Th2Ge(101) surface (I4/mcm) (film 4.6 angstroms in thickness) was studied in r2SCAN+rVV10, where its surface energy equals 1.5 J/m².
Within PET-OMat-S (machine-learned potential), SnNi2Sb(100) surface (Pbcm) (film 7.9 angstroms in thickness) is found to have a surface energy of 1.1 J/m².
Within SevenNet-0+D3(BJ) (machine-learned potential), LaNa3Cl6(11-20) surface (R-3) (film 10.5 angstroms in thickness) is found to have a surface energy of 0.4 J/m².
Within SevenNet-l3i5 (machine-learned potential), the (11-20) surface of BaMnWO6 (P312) (10.2 Å film) is found to have a surface energy of 0.8 J/m².
The (111) surface of L12 Ni3Sn (Pm-3m) (4.2 Å film) was studied in CHGNet 0.3.0 (machine-learned potential), where its surface energy equals 1.1 J/m².
The (0001) surface of Fe2Ga3 (P-3m1) (19.5 Å film) was studied in HSE06 (remark: doubtful: it includes the strain energy of another functional's geometry), where its surface energy equals 1.6 J/m².
Within HSE06, PdIr2Si2(100) surface (P4/mbm) (film 7.0 angstroms in thickness) (remark: doubtful: it includes the strain energy of another functional's geometry) is found to have a surface energy of 2.3 J/m².
ZnNi2Co(100) surface (I4/mmm) (film 7.1 angstroms in thickness) was studied in r2SCAN, where its surface energy equals 2.0 J/m².